First-principles data

non-crystalline Si39Te11Se50 (at.%) by r2SCAN+rVV10 (remark: a learned potential made the glass) => harmonic specific heat at 500 K 0.369 J/(g K), harmonic specific heat at 600 K 0.374 J/(g K)